DFT results

In16O17 in Cm, temperature: 900, bands: hse06, carriers: electrons, doping: 19 | AMSET without the carriers' screening of phonons (r²SCAN's bands fitted to HSE06's, with spin-orbit coupling) | Seebeck coefficient calculated with AMSET at 900 K and an electron concentration of 10¹⁹ cm⁻³ -249 uV/K | (S²σ)_max (n-type, T = 900 K, AMSET) 3.3 μW/(cm K²) | maximum n-type power factor along the best axis at 900 K (AMSET) 4.8 μW/(cm K²) | best-to-worst-axis S²σ ratio at 900 K from AMSET, at the electron concentration that maximizes the best-axis S²σ 1.9 | peak dimensionless figure of merit for electron carriers at 900 K with an assumed phonon thermal conductivity κ_ph 0.24